Computed values

decomposition of *IrCl(CO)3 to *IrCl(CO)2 and *CO on C2H5-modified Ir(111) (C2H5 coverage 3.9 nm⁻²), slab area 1.03 × 10⁻¹⁴ cm² per cell by rev-vdW-DF2 (remark: the layer rearranges into a higher form than its reference, and a lower one may exist) -> Ir-C distance in the transition state (breaking bond) 2.69 Å, magnitude of the transition state's imaginary frequency (rigid slab) 127 cm-1, net Bader charge on the adsorbate in the transition state -0.65 e, zero-point correction to the forward barrier -0.02 eV